In6Ga2Se7S (P3m1), neutral In self-interstitial (In_i), 48-site supercell
functional: r2SCAN+D3(BJ)
maximum atomic displacement in the host lattice: 0.402 Å